| compound | symmetry | method | remark | result |
|---|---|---|---|---|
| Fm-3m LaN(100) on Cmcm Ta3N5(110) | - | r²SCAN+rVV10 with HSE06 band edges | - | valence offset (film less substrate) 0.28 eV; conduction offset (film less substrate) -1.32 eV |
| hexagonal CdSe(10$\bar{1}$0) deposited on orthorhombic Ag$_2$O$_3$(110) | - | r²SCAN+rVV10 with HSE06 band edges | - | valence offset (film less substrate) 0.88 eV; conduction offset (film less substrate) 0.64 eV |
| I4/mcm Hf2Si(001) on Fm-3m KCl(100) | - | r²SCAN+rVV10 | - | shortest distance across 2.81 Å; interface dipole 2.93 eV |
| cubic AgBr(111) deposited on monoclinic GeS$_2$(001) | - | r²SCAN+rVV10 with HSE06 band edges | - | valence offset (film less substrate) 1.90 eV; conduction offset (film less substrate) 0.39 eV |
| Os(0001)–1L WS$_2$ interface | - | r²SCAN+rVV10 | - | unrelaxed work of separation 1.359 J/m²; spacing 2.352 Å; work function of the contact 5.454 eV; change of vacuum level on adding the sheet -0.944 eV |
| Cd$_{0.5}$Mg$_{0.5}$Se$_{0.9375}$Te$_{0.0625}$/Mg$_{0.5}$Zn$_{0.5}$Te heterostructure, pseudomorphic on Zn$_{0.9375}$Cd$_{0.0625}$Te(001) | - | HSE06 with spin–orbit coupling | - | electron barrier from the first layer into the second 1.049 eV; hole barrier from the first layer into the second -0.789 eV; computed first layer's gap 2.163 eV; computed second layer's gap 2.422 eV |
| cubic Nb$_3$Pt(100) on cubic AuZn(100) | - | r²SCAN+rVV10 | - | work of separation 3.68 J/m²; shortest distance across 2.68 Å; contact potential -0.65 eV |
| orthorhombic Cu$_2$SnTe$_3$(010) on Mn5Si3-type Y$_5$Si$_3$(10$\bar{1}$0) | - | r²SCAN+rVV10 | - | work of separation 2.25 J/m²; shortest distance across 2.31 Å; contact potential 1.67 eV |
| Ga$_2$AsP channel with an Al$_{0.5}$Si$_{0.5}$O$_{1.07}$N$_{0.46}$ dielectric | - | dielectric-dependent PBE0 | a learned potential made the glass; this method failed its lab check | computed insulator gap 6.415 eV |
| GaSb$_{0.6875}$As$_{0.3125}$/Ga$_{0.1875}$In$_{0.8125}$As heterostructure, pseudomorphic on InP(001) | - | HSE06 with spin–orbit coupling | - | electron barrier from the first layer into the second -0.704 eV; hole barrier from the first layer into the second 0.474 eV; computed first layer's gap 0.652 eV; computed second layer's gap 0.421 eV |
| CaCu5-type ThIr$_5$(10$\bar{1}$0) on rhombohedral CdCN$_2$(01$\bar{1}$2) | - | r²SCAN+rVV10 | - | shortest distance across 2.13 Å; interface dipole -0.17 eV |
| cubic HfN(100) on body-centered tetragonal In(001) | - | r²SCAN+rVV10 | - | work of separation 1.31 J/m²; shortest distance across 2.56 Å; contact potential -1.67 eV |
| tetragonal Sr$_2$Nb$_5$O$_9$(001) on orthorhombic Rh$_2$S$_3$(100) | - | r²SCAN+rVV10 | this method failed a lab check: work of separation | work of separation 1.74 J/m² |
| Mo(110)/K-terminated KMgF$_3$(001) (cubic perovskite structure) | - | r²SCAN+rVV10 | this method failed a lab check: a work of adhesion's change between two substrates | work of separation 0.30 J/m²; work of adhesion (at most twice the metal's surface energy) 0.30 J/m²; contact angle 155 degrees |
| monoclinic MoO$_2$(100) on orthorhombic PbZrO$_3$(011) | - | r²SCAN+rVV10 | - | shortest distance across 1.97 Å; interface dipole -0.01 eV |
| SrF2 | Fm-3m | HSE | - | computed band gap with spin-orbit coupling 9.06 eV |